Calculated properties

At the r2SCAN level, Ba8Bi2O11 in P-1 shows a compression modulus of 54 GPa. At the r²SCANh level, monoclinic Ge7Si8TeS32 in P2, No. 3 shows a calculated band-gap energy of 2.5 eV.